| Formula | System | Method | Remark | Transition-state energy relative to the adsorbed state [eV] | ETS − E(separated reactants) [eV] |
|---|---|---|---|---|---|
| bare Ru(0001) | reaction triazole → C2H2N3* + H* (by N-H scission; triazole = 1,2,4-triazole), 1.01 nm² cell | rev-vdW-DF2//r2SCAN+rVV10 | r2SCAN+rVV10 missed its lab check on barriers | 0.50 | -0.79 |